[r²SCAN] monoclinic hafnia, vacancy on the O sublattice neighboring a Lu-for-Hf substitution, charge state +1, at the O site coordinated by 3 Hf at 2.04–2.14 Å: Bader charge of O (one atom 4.7 Å from the defect's centre) = -1.36 e, Bader charge of O (one atom 5.1 Å from the defect's centre) = -1.33 e, Bader charge of Hf (one atom 5.3 Å from the defect's centre) = 2.66 e
[r²SCAN on r²SCAN+rVV10 geometries] hydroxylated wurtzite ZnO(0001), with 5.6 bridging OH per nm², surface O atom (bonded to 2 H and Zn; donating 2 H bonds to O; 0.6 Å above the adsorbate-free surface's top heavy atom) beside reacted SiH2Cl2 (split into ClH2Si (on O) and Cl (on Zn)), coverage 0.92 per nm² (remark: the slab has an unscreened polarization field; other products may be lower): Bader charge of O (ground state) = -1.35 e, Bader charge of O (with the core hole, counting its charge) = -0.87 e